{"formula": "MgRuSi", "sg": "Pnma, no. 62", "xc": "DFT-r2SCAN", "heat of formation [eV/atom]": -0.52}
{"formula": "MnO (manganese monoxide)", "sg": "P3, no. 143", "xc": "r2SCAN+U", "heat of formation [eV/atom]": -1.86, "experiment": "MnO (manganosite, Fm-3m): formation enthalpy -1.9963 eV/atom (298 K, calorimetry)"}
{"formula": "KTcO2F", "sg": "P4/mmm", "xc": "r2SCAN+rVV10", "heat of formation [eV/atom]": -2.05}
{"formula": "Y2GeI2", "sg": "R-3m", "xc": "r2SCAN+rVV10", "heat of formation [eV/atom]": -1.45}
{"formula": "NaSi2BO6", "sg": "C2, no. 5", "xc": "DFT-r2SCAN", "heat of formation [eV/atom]": -2.78}
{"formula": "CaVO3", "sg": "P21/c, no. 14", "xc": "r2SCAN+U", "heat of formation [eV/atom]": -2.95}
{"formula": "SrPt2Al2", "sg": "P4/nmm, no. 129", "xc": "DFT-r2SCAN", "heat of formation [eV/atom]": -1.06}
{"formula": "LiSiB", "sg": "P63mc", "xc": "DFT-r2SCAN", "heat of formation [eV/atom]": -0.11}
{"formula": "Rb2AgVSe4", "sg": "Fddd", "xc": "r2SCAN+rVV10", "heat of formation [eV/atom]": -1.01}
{"formula": "CaPb(BO3)2", "sg": "R-3, no. 148", "xc": "DFT-r2SCAN", "heat of formation [eV/atom]": -2.35}
{"formula": "Hg2AsI", "sg": "Pmma, no. 51", "xc": "PBE+D3", "heat of formation [eV/atom]": -0.08}
{"formula": "Li3Fe2O5", "sg": "P-1", "xc": "r2SCAN+U", "heat of formation [eV/atom]": -1.88}
{"formula": "LiCuVF7", "sg": "C2", "xc": "r2SCAN+U", "heat of formation [eV/atom]": -2.69}
{"formula": "cubic double perovskite strontium nickel tungstate", "xc": "r2SCAN+U", "heat of formation [eV/atom]": -2.62}
{"formula": "PbFe4As10O22", "sg": "P-1, no. 2", "xc": "r2SCAN+U+rVV10", "heat of formation [eV/atom]": -1.46}
{"formula": "Mn4B", "sg": "I4/mcm, no. 140", "xc": "DFT-r2SCAN", "heat of formation [eV/atom]": -0.07}